Compound  Space group  System  Functional  Remark  Result
Fe14CoAl  R3m  -  r2SCAN  -  bulk elastic modulus 174 GPa
orthorhombic BaY2S4(302) surface  #62  -  r2SCAN+rVV10  -  surface energy γ 0.9 J m-2
orthorhombic Ca2In2O5  #62  -  r2SCAN  -  calculated smallest direct gap 1.84 eV
Zn3TeSe2  Cc  -  QSGW with the vertex  -  quasiparticle band gap from QSGW including vertex corrections 2.77 eV; vertex-corrected QSGW direct band gap 2.77 eV
HfZr2N4  Cmcm  -  HSE06  -  calculated energy band gap 0.7 eV
monoclinic SmNi3Zn9(041) surface  #12  non-spin-polarized  r2SCAN  -  surface energy γ 1.4 J m-2
orthorhombic Th3Ni  #63  -  r2SCAN+rVV10  -  volumetric mass density 11.84 g/cm3; energy relative to competing phases -7 meV/atom; cohesive energy of the solid 6.21 eV per atom; D(E_F) 0.95 per eV per atom
hexagonal Mg2IrGa  #194  -  r2SCAN  -  volume per atom 17 A^3/atom
cubic FeSe2  #205  -  r2SCAN  -  elastic shear modulus 108 GPa; Young's modulus 251 GPa
Ru2Be2Al  P4/mbm  (100) surface  the study of adsorption in the RPA (on RPBE's orbitals and structures)  -  ΔE_RPA(top − best non-top site) for CO -0.32 eV
orthorhombic Li2MnSiO4  #31  -  r2SCAN+U  -  bulk elastic modulus 95 GPa
orthorhombic Pr2Pd3Al5  #72  -  r2SCAN  -  volumetric mass density 6.29 g/cm3; energy relative to competing phases 21 meV/atom; D(E_F) 0.49 per eV per atom
tetragonal Nb5W4  #139  -  r2SCAN  -  formation energy per atom 0.0 eV per atom
orthorhombic CsPrHgSe3  #63  -  HSE06+D3  -  formation energy per atom -1.5 eV per atom
zinc blende AlSb(110) surface  -  -  r2SCAN  on (110), nearest to Al and Sb  r2SCAN dissociative adsorption energy of CH4 (adjacent fragments) 0.56 eV
ilmenite-type ZnTiO3(0001) surface  -  slab: large  the study of adsorption in HSE06+D4 (starting from r2SCAN's structures)  -  H2O adsorption energy (HSE06+D4) -0.81 eV; NH3 adsorption energy (HSE06+D4) -1.10 eV; HSE06-D4 relative adsorption energy ΔΔE_ads(H2O − NH3) 0.29 eV
monoclinic Ta3O6N  #8  -  the study of doping limits (r2SCAN+rVV10, against HSE06's band edges)  -  p-type Fermi level limit above E_v 3.22 eV
trigonal MgGeTeO6  #149  -  r2SCAN+rVV10  -  elastic shear modulus 82 GPa; Young's modulus 207 GPa
monoclinic CaHf(PO4)2  #12  -  r2SCAN  -  volume per atom 13 A^3/atom
tetragonal NaAlTe2  #122  against: water  G0W0 from r2SCAN  -  calculated E_g^G₀W₀ 3.77 eV
orthorhombic TaGa2(131) surface  #63  -  BEEF-vdW, on RPBE's structures  -  adsorption energy ΔE_O calculated with the BEEF-vdW functional -1.41 eV
rhombohedral HfMoC2  #160  interstitial F (F_i)  r2SCAN  -  effective volume of one added fluorine atom 13.9 Å³; change in total magnetic moment of the cell on adding one F atom 0.00 Bohr magnetons
Ba4Bi3MgO12  Im-3m  (411) surface  r2SCAN  -  surface energy γ 0.9 J m-2
monoclinic Sn2SbTe4  #12  -  r2SCAN+rVV10  -  volume per atom 33 A^3/atom
tetragonal TiZnAl2  #123  -  r2SCAN  -  bulk elastic modulus 117 GPa
ScRh3B  Pm-3m  (211) surface  r2SCAN  -  surface energy γ 2.4 J m-2
hexagonal PaFeAl  #189  -  r2SCAN, from the Fermi surface  -  ⟨ħω_p⟩ 2.56 eV
UMoO5  Pcca  neutral O vacancy  r2SCAN+U  -  vacancy-induced change in total magnetic moment 2 Bohr magnetons
hexagonal Zr5CuSn3(10-10) surface  #193  -  RPBE  -  H adsorption energy (RPBE) -0.94 eV; ΔE_ads(OH) at the RPBE level -1.77 eV; ΔE_H* − ΔE_OH* from RPBE 0.83 eV
orthorhombic InAlN2  #33  interstitial Mg (Mg_i)  the study of a defect (r2SCAN, against HSE06's band edges)  -  defect formation energy for a midgap Fermi level, minimized over the allowed atomic chemical potentials 2.15 eV; formation energy of the interstitial with the Fermi level at midgap, referenced to the pure element 0.74 eV
CsCl-type NiGa  -  -  r2SCAN  -  elastic shear modulus 50 GPa; Young's modulus 138 GPa
chalcopyrite LiAlTe2(101) surface  -  -  band alignment (HSE06, as a correction to r2SCAN+rVV10)  from the mean of two faces 0.9 eV apart; about 0.3 eV less on a face of like energy  HER driving force of conduction-band electrons at pH 7 from HSE06 1.26 eV